HSE06 predicts that a gallium dopant on a tantalum site (Ga_Ta) in anosovite-type tritantalum pentanitride (occupying 8f with 6 N neighbours at an average 2.09 Å) has an ε(1+/2+) − Ev of 0.97 eV and an Ec − ε(1+/2+) of 1.30 eV. rev-vdW-DF2 gives the dissociation of Ru(acac)3* into Ru(acac)2* and acac* on Ru(0001) with 7.5 preadsorbed H atoms per nm² (1.59 nm² cell, acac: acetylacetonate) (remark: DFT didn't follow the whole path) a Ru–O distance in the transition state, breaking bond of 2.09 Å, a ν‡ (magnitude of the imaginary frequency, fixed slab) of 11 cm^-1, a total net Bader charge of the adsorbed species in the TS geometry of -1.19 e and a zero-point energy correction to the forward activation energy of -0.01 eV. rev-vdW-DF2 gives the reaction cyclo[CCCCHCHCH]* → CCHCHCHCC* on Mo(321) (remark: not checked against measurements) a surface reaction energy ΔE, each adsorbate in its own cell of -0.93 eV. r2SCAN gives an In atom (neighbours O at 2.10, 2.11, 2.14, 2.19 and 2.21 Å; nearest metal Ga at 3.02 Å; 6.35 Å from the defect) at interstitial H (charge 0; as H on metal; nearest metals Zn at 1.7 Å, Zn at 2.6 Å, Ga at 2.9 Å, Ga at 3.2 Å and Zn at 3.3 Å) in amorphous In-Ga-Zn-O (In:Ga:Zn = 1:2:1) (remark: a learned potential made the glass; the structure isn't a minimum in HSE06; this method's Ga and In couplings were 30 to 70% too small in two measured radicals; the isotropic part lacks core polarization; this form is never the stable one in HSE06) a ¹¹⁵In isotropic hyperfine coupling constant of 15.2 MHz, a principal hyperfine parameter Aii of ¹¹⁵In (smallest in magnitude) of 14.1 MHz, an intermediate-magnitude principal value of the ¹¹⁵In hyperfine tensor of 14.4 MHz and a ¹¹⁵In hyperfine coupling tensor principal component (largest in magnitude) of 17.0 MHz. r2SCAN ΔSCF predicts that amorphous In-Ga oxide (In:Ga = 1:1) (defect-free) (remark: such values missed their lab check; a learned potential made the glass) has a change in the mean binding-energy difference O 1s less Ga 2p (relative to crystalline β-Ga2O3, mean over 4 quenched samples) of -0.29 eV, a change in the mean binding-energy difference O 1s less Ga 2p (relative to crystalline β-Ga2O3, lowest of 4 quenched samples) of -0.37 eV, a change in the mean binding-energy difference O 1s less Ga 2p (relative to crystalline β-Ga2O3, highest of 4 quenched samples) of -0.18 eV, a run-to-run scatter (1σ, 4 melt-quench runs) of the change in average ΔEB(O 1s − Ga 2p) of 0.09 eV, a change in the mean binding-energy difference O 1s less In 3d (relative to crystalline In2O3, mean over 4 quenched samples) of 0.05 eV and a change in the mean binding-energy difference O 1s less In 3d (relative to crystalline In2O3, lowest of 4 quenched samples) of 0.01 eV. r2SCAN+rVV10 gives the etch step (*O)SiCl3 + HF(g) → *OH + SiCl3F(g) (HF breaking the last Si-O back bond; once the site has reacted with 2 HCl) on amorphous SiO₂ surface with a coverage of 4.1 OH/nm² (cleavage of the 1.61 Å bond of the Si initially coordinated by O at 1.61 Å and Cl at 2.01, 2.03 and 2.04 Å, cell area 1.45 nm²) (remark: one patch of a glass that a learned potential made; one site of one small amorphous model; the surface is metastable, as it has a lower form) a change in outward dipole moment per cell after the reaction step and removal of any gaseous product, relative to the surface before the step of -0.06 e Å. r2SCAN-D4//ωB97X-D3(BJ) gives the gas-phase dissociative ionization e⁻ + NEtMe → MeN=CH2⁺ + CH3 + 2 e⁻ (parent molecule: ethylmethylaminyl radical) (remark: not checked against measurements) a thermodynamic threshold energy at 0 K of 9.79 eV. r2SCAN predicts that LiNbO₃ (LN) (R3c, No. 161) (LiNbO₃-type, equibiaxial tensile strain in the (0001) plane, relaxed along the plane normal) has a M_biaxial (small-strain limit) of 230 GPa. PBEsol gives Sc₂₀Al₈₀ as a non-crystalline solid (quenched from the melt) (remark: a learned potential made the glass) a density of states at the Fermi energy N(EF) of 0.51 states/(eV atom). ωB97M-V/SMD//B3LYP-D4 predicts that the aqueous reaction with reactants NH₂OH and Si(OH)₃(SiH₃) and products Si(OH)₃(ONH₂) and SiH₄ (1 M undissociated species in pure water, implicit solvent only) (remark: checked against only a few measurements) has a Gibbs free energy of reaction at 25 °C of -115.6 kJ mol⁻¹ and an electronic reaction energy of -112.1 kJ mol⁻¹. optB88-vdW//rev-vdW-DF2 gives the reaction C2H4* → 2 CH2* on Mo/N-terminated β-Mo2N(001) (remark: the same calculation in rev-vdW-DF2 missed its lab check) a forward activation barrier from the adsorbed reactant of 1.46 eV and an ETS relative to the gas-phase reactant of 0.05 eV. PBE0-D3(BJ)//ωB97X-D3(BJ) gives the gas-phase protolysis SiCl4 + HN(CH3)2 → SiCl3N(CH3)2 + HCl (remark: the same calculation in ωB97M-V missed its lab check on activation energies) a singlet TS enthalpy relative to isolated reactants (T = 298 K) of 26.7 kJ mol⁻¹. DD-r2SCAN gives an oxygen divacancy (Vac_O–Vac_O) in ZnO (zinc(II) oxide) (total spin moment of 0 μB in the +2 charge state and 1 μB in the +1 charge state) (remark: one charge is never the lowest (negative U); from an extrapolated curve; such barriers missed their lab check, and real ones can be far lower) a classical thermal barrier for electron capture from the 1D configuration-coordinate model, starting charge state +2 of 0.01 eV, an Eb (Marcus), electron capture, q = +2 of 0.02 eV, an Eb,p (classical, CC diagram, q = +1 before capture) of 0.46 eV and a Marcus-theory energy barrier to hole capture, initial charge +1 of 0.46 eV. PBEsol ΔSCF on r2SCAN+rVV10 geometries gives a C atom (bonded to 3 H and C; one of 2 alike) of intact adsorbed SiH3(NEt2) on bare Si(100) in the p(2×2) buckled-dimer reconstruction (surface coverage 0.85 nm⁻²) (remark: its lab check passed, but had no case like this; at best metastable, as a reacted form is lower) a C 1s core-level binding energy (CLBE, from the surface's pre-adsorption vacuum level, aligned to one measured peak) of 290.10 eV. r2SCAN+rVV10 gives the reaction H2O(g) → OH* + H* (dissociative adsorption; OH goes to the Ga rest atom and H to the Ga adatom) at an adatom and the nearest rest atom (bare Ga and bare Ga) on clean GaN(0001) surface with gallium adatoms in a (2×2) arrangement (1.05 nm² slab cell) a q_Bader of the reacting O atom at the TS of -1.18 e and a q_Bader of the reacting H atom at the TS of 0.02 e. r2SCAN+rVV10 gives an isolated slab with 8 metal-atom layers built from bulk non-polar Pbcn Hf₀.₅Zr₀.₅O₂ in the (101) orientation (clean slab, Hf and Zr on alternating planes, indexed to a 4.9 × 5.7 × 5.2 Å bulk cell) (remark: this method missed its lab check; it may have no barrier to the lower form; only metastable) a Δd_7,8/d_bulk (cation layers counted from the higher-vacuum-level face) of -33.3 %. r2SCAN+rVV10 gives MoCl5 adsorbed on a full inhibitor layer of acetic acid (bound by AcOH + OH* → C2H3O2* + H2O; 5.4 per nm²) on OH-terminated amorphous Al₂O₃ (7.2 OH nm⁻²) (lateral cell area: 1.11 nm²) (remark: one patch of a glass that a learned potential made; the reference layer relaxed to a lower form; the slab has a lower form) a shortest Mo–O distance between the molecule and an inhibitor (Mo in the molecule, O in the inhibitor) of 2.07 Å, a precursor Mo height relative to the top of the undisturbed layer (highest heavy atom) of 0.7 Å and a total Bader charge of the adsorbed molecule of -0.15 e. DD-r2SCAN gives the nitrogen interstitial (Nᵢ) in 3C-carborundum (energetically preferred configuration in each charge state) (remark: the spin is unsure; not checked against measurements) an algebraically smallest eigenvalue of Pij, the elastic dipole tensor, in the +1 charge state with EF at the valence-band edge (positive if the crystal expands) of 5.8 eV, an intermediate principal value of the elastic dipole tensor (positive = expansive) for charge state +1, Fermi level at the VBM of 14.5 eV and a highest principal component of the elastic dipole tensor, P_max (charge state +1, Fermi level at the valence band maximum, positive for expansion of the host) of 25.4 eV. r2SCAN-D4/SMD//B3LYP-D4 predicts that the aqueous reaction H2O + Si(OH)3(OP(O)(OH)2) → H3PO4 + Si(OH)4 (undissociated molecules at 1 mol/L in pure water, no explicit solvent) (remark: checked against only a few measurements) has a Gibbs free energy of reaction at 25 °C of -8.4 kJ mol⁻¹. r2SCAN+rVV10 gives a surface Ru atom (bonded to 6 Al and 4 Ru, and to N of the adsorbate; 0.3 Å above the adsorbate-free surface's top heavy atom) beside intact adsorbed NO on clean RuAl(110) slab (surface coverage 1.00 nm⁻²) (remark: at best metastable, as a reacted form is lower) a minimum bond distance r_min(Ru–Al) of 2.61 Å, a maximum bond distance r_max(Ru–Al) of 2.81 Å, a shortest Ru–Ru bond of 3.01 Å, a Ru-Ru bond length (max) of 3.17 Å and a Ru–N bond length to the adsorbate of 1.76 Å. r2SCAN with HSE06 band edges gives a germanium dopant on a phosphorus site (Ge_P) in GaP (gallium(III) phosphide) (under the most favourable growth conditions for the dopant, Δμ_Ge = 0 eV and Δμ_P = -1.05 eV relative to the elemental phases) (remark: not checked against measurements) a formation energy at the VBM for charge state 0 of 1.18 eV, a formation energy at the VBM for charge state -1 of 1.44 eV and a formation energy for EF in the middle of the band gap of 0.31 eV. detailed balance with unit sticking on rev-vdW-DF2 gives (CH₃)₂NNH₂ on W(110) (remark: this method missed its lab check on binding energies) a log10(k_des/s⁻¹) at 200 °C of -1.2, a log10(k_des/s⁻¹) at 300 °C of 2.1 and a log10(k_des/s⁻¹) at 400 °C of 4.4. r2SCAN + a Boltzmann size-effect model gives NaCl-type zirconium monophosphide (single-crystalline, (110) top surface, I ∥ [11̄0], specularity parameter p = 0 at all surfaces) (remark: not checked against measurements; its bulk resistivity comes from a calculation that missed its lab check) a square-wire resistivity at 295 K and 5 nm linewidth of 46.8 uOhm cm, a square-wire resistivity at 295 K and 10 nm linewidth of 36.6 uOhm cm and a square-wire resistivity at 295 K and 20 nm linewidth of 31.9 uOhm cm. ωB97X-D3(BJ) predicts that the gas-phase reaction between MoOCl₄ and H₂O yielding the addition product Mo(OH)₂Cl₄ has a ΔS‡ (298 K, 1 bar, singlet path, vs. separated reactants) of -144.7 J/(mol K) and a ZPVE term in the enthalpy barrier for the singlet channel with respect to infinitely separated reactants of -1.1 kJ mol⁻¹. CCSD(T)//ωB97X-D3(BJ) gives gaseous AlMe2 (name: dimethylaluminium) an adiabatic ionization energy of 6.17 eV. RPBE predicts that H_i at the CoSi₂(111)/Ti(0001) CSL interface (Si-terminated CoSi₂) (0.86 nm² of interface per solute atom, supercell with 7:12 surface cells, rotation angle 10.9°, in-plane strains in Ti of -2.2% and -2.2%) (remark: the same calculation in r2SCAN missed its lab check; an idealized interface, with no sites tried inside the Ti; the partner has distorted; the fracture surfaces are metastable; the interface was relaxed in a higher electronic state; the conductor would break within itself first) has a Rice-Wang strengthening energy per solute atom (positive = strengthening, negative = embrittling), solute remaining on the Ti surface of -0.40 eV. r2SCAN with spin–orbit coupling + Boltzmann transport with a constant mean free path predicts that RhSc₃C₄ (Immm, No. 71) (relaxed using the r2SCAN functional, a the shortest axis and c the longest) (remark: the same calculation in r2SCAN missed its lab check; the lattice has imaginary phonons at 295 K in one or more functionals; so anisotropic that a polycrystal's value can lie far from the mean) has a nH(295 K) from the magnitude of the mean Hall coefficient of 2.95 ×10²² cm⁻³ and a Hall mobility at 295 K divided by the mean free path in nm of 1.18 cm²/(V s). r2SCAN predicts that an O atom (bonded to 1 In and 3 Zn; 3.24 Å from the defect) at interstitial H (charge -1; as a hydroxyl; nearest metals In at 2.7 Å, In at 2.7 Å, In at 2.9 Å, In at 3.1 Å and Zn at 3.1 Å) in amorphous ternary oxide containing indium and zinc in a mole ratio of 1 to 1 (remark: not checked against measurements; a learned potential made the glass; it may ionize in a larger cell; metals trap two of the electrons, and in HSE06 such forms are almost never as stable as charge +1; includes a lasting rearrangement of the glass; without the cell's charged background, about 0.2 eV higher per unit of positive charge; with the core hole its sign may differ) has an initial-state O 1s core-level binding energy shift relative to the O average in the defect-free film of -0.02 eV and a defect-induced initial-state shift in the O 1s binding energy of the same atom of 0.01 eV. HSE06 on r2SCAN+rVV10 geometries predicts that La/Nb-codoped ZrO₂ in the antipolar Pbca phase, 3.12 cation% La and 3.12 cation% Nb (relaxed lattice parameters and positions (zero stress), one Zr₃₀LaNbO₆₄ SQS, no configurational averaging) (remark: not checked against measurements) has a ΔE relative to the polar Pca2_1 phase of -6.8 meV per formula unit. LDA on r2SCAN geometries predicts that slip by 1/2[1-10] on (111) in NbC (Fm-3m) (remark: not checked against measurements) has an unstable stacking-fault energy, relaxed only along the normal of 2811 mJ/m². optB88-vdW//rev-vdW-DF2 gives the reaction SiH2(CH3)2* → SiH2CH3* + CH3* on Co(0001) (remark: the same calculation in rev-vdW-DF2 missed its lab check; the path may rise further; it probably has a faster way to split; only an estimate, as no saddle converged; further bonds break past the saddle) a forward activation barrier from the adsorbed reactant of 0.08 eV and an ETS relative to the gas-phase reactant of -0.31 eV. r2SCAN ΔSCF predicts that the carbon–chlorine complex (C_O–Cl_O) in beta-gallia (charge +1, on the O site with 3 Ga at 1.84 to 1.94 Å, atom: Cl with 3 Ga at 2.27 to 2.42 Å and 5 O at 2.84 to 2.92 Å, part of the defect) (remark: such values missed their lab check, which had only other elements) has a Cl 2p binding energy minus that of chlorine substituting for oxygen in charge state +1 of -0.11 eV, an initial-state component of the Cl 2p XPS chemical shift, referenced to chlorine substituting for oxygen in the +1 charge state of -0.08 eV and a final-state component of the Cl 2p CLS (vs. Cl_O with q = +1) of -0.03 eV.